Calculated properties

compound	space group	case	theory	remark	calculated bandgap narrowing [eV]	valence-band offset relative to the perfect crystal (positive when the edge is higher) [eV]	CBM shift relative to the perfect crystal [eV]
cubic BN	F-43m	four-layer hexagonal inclusion on (111), interface pair recurring every 52 Å	TASK on r2SCAN geometries	not checked against measurements; a shift away from the gap comes only from the repetition	0.058	0.089	0.031
hexagonal InN	P6₃mc	(10-10) IDB*, ε_zz = +3% (z ∥ plane normal), enthalpy at the corresponding fixed σ_zz, repeat distance 32 Å	TASK on r2SCAN geometries	not checked against measurements; a shift away from the gap comes only from the repetition	-0.011	0.003	0.014
cubic CdTe	F-43m	CTB on (111), rotation twin, +3% strain along the plane normal (tension positive), mechanical work at that constant stress taken into account, period 35 Å	TASK on r2SCAN geometries	not checked against measurements; a shift away from the gap comes only from the repetition	-0.003	0.002	0.005
BeO	P63mc	I3 (T2) stacking fault on (0001), repeated every 52 Å	TASK on r2SCAN geometries	not checked against measurements	0.076	0.027	-0.049